DFT results

Sr4SSe3 (R-3m), +1% uniaxial strain along [11-20] by PET-OMat-S (machine-learned potential) → energy relative to the unstrained cell 0.609 meV/atom, uniaxial stress, positive in tension 0.627 GPa